With r2SCAN, we obtain for a neutral Pt-site vacancy (V_Pt) (site 1 of 2) in Nb5Pt4Cu (space group P4/mmm, tetragonal) (40-atom cell, from the pure elements) a formation energy E_f of 3.54 eV. Calculations on a neutral N vacancy (next to 2 Hf and 4 Sc) in MgSc6HfN8 (space group C2/m) (48-atom cell, from the pure elements) with r2SCAN+D3(BJ)-ATM yield a formation energy E_f of 4.25 eV. Calculations on neutral antisite Ru on the Ir sublattice (Ru_Ir) (next to 12 Ir) in RuIr7 (space group Fm-3m, cubic) (32-atom cell, Ir-rich) with optB86b-vdW (remark: doubtful: it includes the strain energy of another functional's geometry) yield a formation energy E_f of -0.12 eV. Calculations on a neutral Ni-on-Al antisite in UNi4Al (space group F-43m) (24-atom cell, from the pure elements) with SevenNet-0 (machine-learned potential) yield a formation energy E_f of 0.27 eV. With PBEsol, we obtain for a neutral Ga-site vacancy (V_Ga) (site 2 of 2) in ordered InGaS0.5Te2.5 (space group Cm, monoclinic) (30-atom cell, from the pure elements) a formation energy E_f of 1.44 eV. Calculations on a neutral S vacancy (site 2 of 3) in Zn2SSe (space group Pm) (24-atom cell, from the pure elements) with MS0 (remark: doubtful: it includes the strain energy of another functional's geometry) yield a formation energy E_f of 3.90 eV. Calculations on neutral antisite Co on the Cu sublattice (Co_Cu) (next to 4 Co and 8 Cu) in CoAgCu6 (space group P4/mmm, tetragonal) (32-atom cell, from the pure elements) with PBEsol yield a formation energy E_f of 0.11 eV. With vdW-DF2, we obtain for neutral antisite Cu on the Ca sublattice (Cu_Ca) (3-fold site) in SrCa2Cu2 (space group Cc, monoclinic) (30-atom cell, from the pure elements) (remark: doubtful: it includes the strain energy of another functional's geometry) a formation energy E_f of 0.65 eV. With HSE06, we obtain for a neutral native Ta interstitial (Ta_i) in Ta3RuSe8 (space group Cm, monoclinic) (24-atom cell, from the pure elements) (remark: doubtful: it includes the strain energy of another functional's geometry) a formation energy E_f of 0.13 eV. Calculations on neutral antisite In on the Pd sublattice (In_Pd) (next to 3 Hf, 3 In, 4 Pd and 1 Zr) in ordered Hf0.5Zr0.5Pd2In (space group P-6m2, hexagonal) (32-atom cell, from the pure elements) with HSE06 (remark: doubtful: it includes the strain energy of another functional's geometry) yield a formation energy E_f of 1.05 eV. With HSE06, we obtain for a neutral Ir vacancy in W2IrRh (space group I4/mmm) (32-atom cell, from the pure elements) (remark: doubtful: it includes the strain energy of another functional's geometry) a formation energy E_f of 4.76 eV. Calculations on a neutral vanadium-site vacancy (v_V) (site 2 of 5) in V14MoIr (space group P4/mmm, tetragonal) (32-atom cell, from the pure elements) with r2SCAN yield a formation energy E_f of 2.45 eV. With r2SCAN+D3(BJ)-ATM, we obtain for a neutral O-site vacancy (V_O) (site 3 of 3) in CaSe2O5 (space group C2/c, monoclinic) (32-atom cell, from the pure elements) (remark: doubtful: it includes the strain energy of another functional's geometry) a formation energy E_f of 2.39 eV. Calculations on a neutral S-site vacancy (V_S) (site 1 of 4) in WSSe (space group Pm, monoclinic) (24-atom cell, from the pure elements) with r2SCAN+D3(BJ) yield a formation energy E_f of 3.84 eV. Calculations on a neutral Si-site vacancy (V_Si) in ordered BaIrSn0.5Si0.5 (space group P4mm, tetragonal) (24-atom cell, from the pure elements) with r2SCAN (remark: doubtful: it includes the strain energy of another functional's geometry) yield a formation energy E_f of 3.84 eV. Calculations on a neutral Li interstitial defect (Li_i) in NaYO2 (space group C2/c, monoclinic) (32-atom cell, from the pure elements) with HSE06 (remark: doubtful: it includes the strain energy of another functional's geometry) yield a formation energy E_f of 3.05 eV.